With DFT-r2SCAN, we obtain for Co<sub>4</sub>Zn<sub>3</sub>Sn [I4/mmm] a density of 9.378 g/cm³, a mean distance to the nearest neighbour of 2.475 Å, a lattice constant a of 4.113 Å, a lattice constant c of 11.52 Å and a mean distance from the Co site to its 14 nearest neighbours of 2.678 Å.
Calculations on CrPd<sub>2</sub>O<sub>6</sub> [C2/m] (ferromagnetic (110) sheets with alternating magnetization) with rev-vdW-DF2 yield a magnetic moment of 0.00 μB/atom.
Calculations on V2Co4PtGeSi4 [I4mm] (at 5 GPa) with DFT-r2SCAN yield a change in volume of -2.137 %.
Calculations on Ba2 O10 P2 U1 [C2/m] with DFT-HSE06 yield a theoretical smallest direct gap of 4.378 eV.
Calculations on W<sub>4</sub>Nb<sub>5</sub> [P-3m1] with PET-MAD-S 1.6 (machine-learned potential) yield a lowest optical phonon at the zone centre (negative if imaginary) of 79.94 cm⁻¹.
Calculations on Sc<sub>5</sub>As<sub>4</sub>S [I4/mmm] with DFT-PBEsol yield a formation energy of -1.55 eV/atom.
With CHGNet 0.3.0 (machine-learned potential), we obtain for TlNiAlF<sub>6</sub> [P312] a volume of 16.0 Å³/atom.
Calculations on CaIn<sub>2</sub>Se<sub>4</sub> [P-42m] with DFT-r2SCAN yield a lowest optical phonon at the zone centre (negative if imaginary) of 52.87 cm⁻¹.
With DFT-r2SCAN, we obtain for Ti<sub>2</sub>Co<sub>3</sub>Ir [R-3m] ([11-20]–[0001] shear strain: +1.12%) a density of states within about 0.2 eV of the Fermi level of 1.324 states/eV per atom, an energy relative to the unstrained cell of 0.592 meV/atom and a shear stress of 1.304 GPa.
With r²SCAN+D3(BJ), we obtain for WTiSSe3 [C2/m] a density of 6.724 g/cm³, a mean distance to the nearest neighbour of 2.485 Å, a lattice constant a of 26.15 Å, a lattice constant b of 3.317 Å, a lattice constant c of 5.838 Å and a β of the conventional cell of 102.4 °.
Calculations on C17Fe5NiO16 [P-1] with r²SCAN+rVV10 (remark: doubtful: the cell isn't fully relaxed) yield a theoretical smallest direct gap of 1.817 eV.
Calculations on SiTe<sub>2</sub> [P6<sub>3</sub>/mmc] with HISS (remark: doubtful) yield a density of states within about 0.2 eV of the Fermi level of 0.481 states/eV per atom.
With DFT-r2SCAN, we obtain for Lu<sub>4</sub>PdPtN<sub>4</sub> [Cmmm] a volume of 14.1 Å³/atom.
Calculations on InGaAl2Sb4 [P222, orthorhombic] with MACE-MPA-0 (machine-learned potential) yield a volume of 25.0 Å³/atom.
With SCAN+rVV10, we obtain for SnPt<sub>3</sub>S<sub>4</sub>Se<sub>4</sub> [P3m1] (external pressure of 2 GPa) a density of states within about 0.4 eV of the Fermi level of 0.107 states/eV per atom.
With HSE06+D3, we obtain for He [Im-3m] a theoretical smallest direct gap of 21.23 eV.
Calculations on Mg<sub>2</sub>FeTaN<sub>4</sub> [P2/m] with DFT-PBEsol (remark: not the ground state) yield a mean distance from the Fe site to its 6 nearest neighbours of 2.054 Å.
With PBE0, we obtain for PbGe<sub>2</sub>Cl<sub>6</sub> [C2/m] (uniaxial strain ε = -1% along [100]) a theoretical band gap of 4.39 eV.
With WC, we obtain for Ca<sub>3</sub>LaSe<sub>4</sub> [Cmmm] a density of states within about 0.2 eV of the Fermi level of 0.280 states/eV per atom.
Calculations on MnCoNi<sub>14</sub> [Amm2] with MACE-MPA-0 (machine-learned potential) (remark: without LO-TO splitting) yield a highest zone-center phonon of 279 cm-1.
Calculations on NbS<sub>2</sub> [R-3m] (uniaxial strain ε = -1% along [11-20]) with r²SCAN+D3(BJ) yield a density of states within about 0.2 eV of the Fermi level of 0.597 states/eV per atom, a mean Fermi velocity of 4.456 10⁵ m/s, an energy relative to the unstrained cell of 0.852 meV/atom and a uniaxial stress, positive in tension of -1.423 GPa.
Calculations on Au<sub>3</sub>Mg<sub>4</sub> [I4/mmm] with DFT-PBEsol yield a lowest optical phonon at the zone centre (negative if imaginary) of 46.93 cm⁻¹.
With LAK, we obtain for Ta<sub>5</sub>Os [P4/mmm] a density of states within about 0.2 eV of the Fermi level of 0.650 states/eV per atom.
With HISS+SOC, we obtain for C6H12N2S4Sn [C2/c] (remark: doubtful) an electron effective mass of 2.08 m_e.